DFT results

Within HSE06 on r²SCAN geometries, a Zn atom (bonded to 4 O; 2.68 Å from the defect) at interstitial H (charge +1; as a hydroxyl; nearest metals Ga at 2.3 Å, Ga at 2.3 Å, Zn at 2.7 Å, In at 2.8 Å and Zn at 3.0 Å) in In-Ga-Zn oxide (amorphous, 2:1:2 metal atomic ratio) (remark: such values missed their lab check; a learned potential made the glass) is found to have a ⁶⁷Zn NMR quadrupolar coupling parameter C_Q of 21.5 MHz.
Within LAK on r²SCAN geometries, a Zn atom (bonded to 4 O; to 5 O without the defect; 2.18 Å from the defect) at an O vacancy holding two H (charge +2; as one H on metal and a hydroxyl; the missing O was bonded to 1 In and 3 Zn; nearest metals Zn at 1.7 Å, Zn at 2.2 Å, Zn at 2.2 Å, In at 2.5 Å and Zn at 3.0 Å) in In-Ga-Zn oxide (amorphous, 2:1:3 metal atomic ratio) (remark: such values missed their lab check; a learned potential made the glass) is found to have a ⁶⁷Zn NMR quadrupolar coupling parameter C_Q of -18.5 MHz.
Within LAK on r²SCAN geometries, a Zn atom (bonded to 4 O; 3.36 Å from the defect) at interstitial H (charge -1; as a hydroxyl; nearest metals Zn at 2.3 Å, Zn at 2.4 Å, Ga at 2.5 Å, Zn at 2.5 Å and Zn at 2.6 Å) in amorphous oxide of Ga and Zn in the atomic ratio 1:5 (remark: such values missed their lab check; a learned potential made the glass; it may ionize in a larger cell; metals trap two of the electrons, and in HSE06 such forms are almost never as stable as charge +1; includes a lasting rearrangement of the glass) is found to have a ⁶⁷Zn NMR quadrupolar coupling parameter C_Q of 31.5 MHz.
Within LAK on r²SCAN geometries, a Zn atom (bonded to 4 O; 3.89 Å from the defect) at an O vacancy holding one H (charge -1; as H on metal; the missing O was bonded to 1 Ga and 3 Zn; nearest metals Zn at 1.8 Å, Zn at 1.9 Å, Zn at 2.0 Å, Ga at 3.0 Å and In at 3.3 Å) in amorphous InGaZnO4 (remark: such values missed their lab check; a learned potential made the glass; it may ionize in a larger cell; metals trap two of the electrons, and in HSE06 such forms are almost never as stable as charge +1; the sign means little, as η is near 1) is found to have a ⁶⁷Zn NMR quadrupolar coupling parameter C_Q of 12.0 MHz.
Within LAK on r²SCAN geometries, a Zn atom (bonded to 4 O; 3.99 Å from the defect) at interstitial H (charge +1; as a hydroxyl; nearest metals Ga at 2.4 Å, In at 2.7 Å, Ga at 2.8 Å, In at 2.8 Å and In at 2.8 Å) in In-Ga-Zn oxide (amorphous, 4:2:3 metal atomic ratio) (remark: such values missed their lab check; a learned potential made the glass) is found to have a ⁶⁷Zn NMR quadrupolar coupling parameter C_Q of -29.6 MHz.
Within LAK on r²SCAN geometries, a Zn atom (bonded to 4 O; 3.31 Å from the defect) at an O vacancy (charge +2; the missing O was bonded to 1 In and 3 Zn; nearest metals Zn at 2.2 Å, In at 2.4 Å, Zn at 2.8 Å, Ga at 3.0 Å and Zn at 3.0 Å) in amorphous In-Ga-Zn oxide (In:Ga:Zn = 1:3:6) (remark: such values missed their lab check; a learned potential made the glass) is found to have a ⁶⁷Zn NMR quadrupolar coupling parameter C_Q of -22.8 MHz.
Within LAK on r²SCAN geometries, a Zn atom (bonded to 4 O; 3.37 Å from the defect) at an O vacancy (charge +2; the missing O was bonded to 3 Ga; nearest metals Ga at 2.2 Å, Ga at 2.2 Å, Ga at 2.8 Å, Ga at 3.3 Å and Zn at 3.4 Å) in amorphous oxide of Ga and Zn in the atomic ratio 2:1 (remark: such values missed their lab check; a learned potential made the glass; includes a lasting rearrangement of the glass) is found to have a ⁶⁷Zn NMR quadrupolar coupling parameter C_Q of -14.5 MHz.
Within LAK on r²SCAN geometries, a Zn atom (bonded to 5 O; to 4 O without the defect; 3.61 Å from the defect) at an O vacancy (charge +2; the missing O was bonded to 1 In and 3 Zn; nearest metals Zn at 2.0 Å, Zn at 2.3 Å, In at 2.6 Å, Zn at 2.7 Å and Zn at 3.3 Å) in amorphous In-Zn oxide (In:Zn = 1:3) (remark: such values missed their lab check; a learned potential made the glass) is found to have a ⁶⁷Zn NMR quadrupolar coupling parameter C_Q of -13.4 MHz.
A Zn atom (bonded to 4 O; 3.50 Å from the defect) at an O vacancy (charge 0; the missing O was bonded to 2 In and 2 Zn; nearest metals Zn at 2.1 Å, In at 2.3 Å, Zn at 2.3 Å, In at 2.5 Å and Zn at 2.9 Å) in In-Ga-Zn oxide (amorphous, 5:1:6 metal atomic ratio) was studied in HSE06 on r²SCAN geometries (remark: such values missed their lab check; a learned potential made the glass; it may ionize in a larger cell), where its ⁶⁷Zn NMR quadrupolar coupling parameter C_Q equals 24.1 MHz.
A Zn atom (neighbours O at 2.00, 2.07, 2.09 and 2.15 Å; H at 1.66 Å; nearest metal Zn at 2.85 Å; 1.66 Å from the defect) at interstitial H (charge -1; as H on metal; nearest metals Zn at 1.7 Å, Zn at 1.7 Å, Ga at 2.5 Å, Zn at 3.0 Å and Ga at 3.2 Å) in In-Ga-Zn oxide (amorphous, 1:1:2 metal atomic ratio) was studied in DFT (r2SCAN) (remark: such values missed their lab check; a learned potential made the glass; usually not the lowest form at this charge), where its ⁶⁷Zn NMR quadrupolar coupling parameter C_Q equals 25.6 MHz and its electric field gradient asymmetry parameter equals 0.35.
A Zn atom (bonded to 4 O at 1.89 to 1.98 Å) in amorphous oxide of In and Zn in the atomic ratio 1:5 (defect-free, quenched sample 1) was studied in HSE06 on r²SCAN geometries (remark: such values missed their lab check; a learned potential made the glass), where its ⁶⁷Zn NMR quadrupolar coupling parameter C_Q equals -13.8 MHz.
Within HSE06 on r²SCAN geometries, a Zn atom (bonded to 4 O; 3.53 Å from the defect) at an O vacancy (charge 0; the missing O was bonded to 1 In and 3 Ga; nearest metals In at 1.8 Å, Ga at 2.0 Å, Ga at 2.3 Å, Ga at 2.3 Å and Zn at 3.5 Å) in In-Ga-Zn oxide (amorphous, 2:3:1 metal atomic ratio) (remark: such values missed their lab check; a learned potential made the glass) is found to have a ⁶⁷Zn NMR quadrupolar coupling parameter C_Q of 23.9 MHz.
Within HSE06 on r²SCAN geometries, a Zn atom (bonded to 4 O at 1.95 to 2.01 Å) in amorphous oxide of In and Zn in the atomic ratio 1:1 (defect-free, quenched sample 4) (remark: such values missed their lab check; a learned potential made the glass) is found to have a ⁶⁷Zn NMR quadrupolar coupling parameter C_Q of 25.3 MHz.
Within DFT (r2SCAN), a Zn atom (bonded to 5 O at 1.96 to 2.35 Å) in amorphous oxide of In and Zn in the atomic ratio 2:1 (defect-free, quenched sample 2) (remark: such values missed their lab check; a learned potential made the glass) is found to have a ⁶⁷Zn NMR quadrupolar coupling parameter C_Q of 11.9 MHz and an electric field gradient asymmetry parameter of 0.83.
A Zn atom (bonded to 4 O; 3.05 Å from the defect) at an O vacancy holding one H (charge -1; as H on metal; the missing O was bonded to 1 In, 1 Ga and 2 Zn; nearest metals Zn at 1.6 Å, In at 1.6 Å, Zn at 2.1 Å, Zn at 2.4 Å and Ga at 2.9 Å) in amorphous In-Ga-Zn oxide (In:Ga:Zn = 1:1:4) was studied in HSE06 on r²SCAN geometries (remark: such values missed their lab check; a learned potential made the glass; it may ionize in a larger cell; metals trap two of the electrons, and in HSE06 such forms are almost never as stable as charge +1), where its ⁶⁷Zn NMR quadrupolar coupling parameter C_Q equals 14.4 MHz.
Within DFT (r2SCAN), a Zn atom (with a share of the trapped electrons; neighbours O at 1.97, 1.97 and 2.20 Å; nearest metal Zn at 2.47 Å; 3.68 Å from the defect) at interstitial H (charge -1; as a hydroxyl; nearest metals Ga at 2.5 Å, Ga at 2.6 Å, Ga at 2.6 Å, In at 2.7 Å and Ga at 3.4 Å) in In-Ga-Zn oxide (amorphous, 1:2:1 metal atomic ratio) (remark: such values missed their lab check; a learned potential made the glass; metals trap two of the electrons, and in HSE06 such forms are almost never as stable as charge +1; includes a lasting rearrangement of the glass) is found to have a ⁶⁷Zn NMR quadrupolar coupling parameter C_Q of 23.0 MHz and an electric field gradient asymmetry parameter of 0.47.